Within DFT-r2SCAN, Ca(HSeO3)2·H2O in P-1 is found to have a band gap pressure coefficient of -28.4 meV/GPa, a computed derivative of the band gap with respect to ln V of 0.92 eV, a computed direct band gap deformation potential ∂Eg,dir/∂ln V of 0.63 eV and a modulus of hydrostatic compression of 32.3 GPa.